Calculated properties

r²SCAN run on Mg2BeHgZn2Te4S2 (space group No. 1) finished: mass per unit volume = 5.016 g/cm3, ⟨dNN⟩ = 2.425 Å, unit-cell parameter a = 5.991 Å, unit-cell edge length b = 6.016 Å, c-axis length = 9.303 Å, avg. distance from Te to its 4 NNs = 2.678 Å
r²SCAN run on TaTiVN3 (space group No. 174) finished: mass per unit volume = 8.573 g/cm3, ⟨dNN⟩ = 2.009 Å, unit-cell parameter a = 5.053 Å, c-axis length = 2.819 Å, mean Ti-site bond distance (CN = 3) = 1.960 Å
r²SCAN run on InAl3Ga2N6 (space group No. 8) finished: mass per unit volume = 5.062 g/cm3, ⟨dNN⟩ = 1.917 Å, unit-cell parameter a = 5.550 Å, unit-cell edge length b = 9.600 Å, c-axis length = 5.163 Å, β angle of the conventional unit cell = 90.05 deg
PBEsol run on PdTeO4 (space group No. 15) finished: mass per unit volume = 5.079 g/cm3, ⟨dNN⟩ = 1.936 Å, unit-cell parameter a = 8.475 Å, c-axis length = 6.504 Å, β angle of the conventional unit cell = 92.70 deg, mean Te-site bond distance (CN = 4) = 1.939 Å
r²SCAN run on SrLaAg2Sn2 (space group No. 164) finished: mass per unit volume = 6.774 g/cm3, ⟨dNN⟩ = 3.010 Å, unit-cell parameter a = 4.837 Å, c-axis length = 8.223 Å, mean Sn-site bond distance (CN = 3) = 2.794 Å
r²SCAN run on Sc4In2N (space group No. 139) finished: mass per unit volume = 4.867 g/cm3, ⟨dNN⟩ = 2.479 Å, unit-cell parameter a = 4.391 Å, c-axis length = 14.99 Å, mean N-site bond distance (CN = 6) = 2.247 Å
r²SCAN run on Cs2Rb4OTe2 (space group No. 12) finished: mass per unit volume = 4.135 g/cm3, ⟨dNN⟩ = 3.000 Å, unit-cell parameter a = 13.83 Å, unit-cell edge length b = 8.029 Å, c-axis length = 6.360 Å, β angle of the conventional unit cell = 92.24 deg
r²SCAN run on FePdCu2 (space group No. 99) finished: mass per unit volume = 9.521 g/cm3, ⟨dNN⟩ = 2.547 Å, unit-cell parameter a = 2.675 Å, c-axis length = 7.053 Å, mean Pd-site bond distance (CN = 12) = 2.656 Å